At the DFT-r2SCAN level, ScMg4Pd15 in P4/mmm shows a reflectance (λ = 450 nm) of 62 %, a reflectance (λ = 550 nm) of 56 %, a reflectance (λ = 633 nm) of 53 % and a reflectance (λ = 650 nm) of 53 %. According to DFT-r2SCAN, Pd4CuTe in Cmcm has a resistivity–mean free path product along the worst axis of 19.7 ×10⁻¹⁶ Ω m².